a-In-Zn-O (cation ratio In:Zn = 5:1), In atom (bonded to 5 O and 1 H; to 5 O without the defect; 1.80 Å from the defect) at an O vacancy holding one H (charge +1; as H on metal; the missing O was bonded to 3 In and 1 Zn; nearest metals In at 1.8 Å, In at 2.0 Å, Zn at 2.2 Å, In at 2.4 Å and In at 3.4 Å) | HSE06 on r2SCAN geometries (remark: such values missed their lab check, which had only other elements; a learned potential made the glass; includes a lasting rearrangement of the glass) | ¹¹⁵In quadrupolar coupling constant C_Q: -176 MHz
amorphous In-Zn oxide (In:Zn = 2:1), In atom (bonded to 5 O; 3.16 Å from the defect) at an O vacancy (charge 0; the missing O was bonded to 3 In; nearest metals In at 1.7 Å, In at 2.3 Å, In at 2.5 Å, In at 3.0 Å and In at 3.2 Å) | r²SCAN (remark: such values missed their lab check, which had only other elements; a learned potential made the glass; the structure isn't a minimum in HSE06) | ¹¹⁵In quadrupolar coupling constant C_Q: 333 MHz | η (EFG): 0.20